First-principles data

formula; space group; system; method; remark; ¹⁸³W anisotropic HFCC (A∥ − A_iso)/2 [MHz]
ordered Hf0.5Zr0.5O2; Pc; substitutional Sr on the Hf site neighboring substitutional W on the Hf site, polar orthorhombic phase, Hf and Zr in alternate (001) planes, charge -2, spin 1, about C1 symmetry, nucleus: W with 7 O at 2.00 to 2.20 Å, part of the defect and with the most spin; PBEsol on HSE06 geometries; "transition-metal guests' couplings missed their lab check; the orbital term is left out, and may be large; the isotropic part lacks core polarization"; 7.94